First-principles data

According to PBEsol+DMFT, MnAlSn [Pnma] (+0.8% biaxial strain in the (001) plane) has a largest lasting moment of a d shell in the paramagnet of 0.664 μB and a largest instantaneous moment of a d shell of 2.017 μB.
At the r²SCAN level, SiCN2 [Pmn21] (+2% biaxial strain in the (001) plane) (remark: without LO-TO splitting) shows a top optical phonon of 1166 cm⁻¹.
According to PBEsol, Rb2TaNbO6 [R3m] has a computed smallest direct gap of 2.225 eV.
According to HSE06, Ca3MgPAsI2 [Pm] has a longitudinal speed of sound in a polycrystal of 3.988 km/s, a transverse speed of sound in a polycrystal of 2.323 km/s and an elastic Debye temperature of 247.8 K.
According to PBEsol, Mn5Si [Cmmm] (at 8 GPa) has a longest distance from Mn to its first shell of neighbours of 2.380 Å and a change in volume of -2.823 %.
According to rVV10, Hg4Br3Cl3I2 [Fmm2] has an energy of formation of -0.64 eV per atom.
At the r²SCAN level, Al3P2As [I-4m2] (at 1 GPa) (remark: without LO-TO splitting) shows a top optical phonon of 454 cm⁻¹.
According to LDA, Rh2NiInB [P4/mmm] (remark: doubtful: the average over energy may be far from the value at the Fermi level itself, and can even change the other way) has a density of states within about 0.2 eV of the Fermi level of 0.222 states/eV per atom.